At the DFT (r2SCAN) level, sulfur trapped by the ruthenium vacancy in ruthenium monosilicide (RuSi) (Pm-3m) (S next to 6 Si and 2 Ru, including the vacancy's formation, S taken from H2S with release of H2, removed Ru referred to the pure element) (remark: not checked against measurements) shows a solution energy (without zero-point energy) of 5.38 eV and a solution energy (with zero-point energy) of 5.29 eV.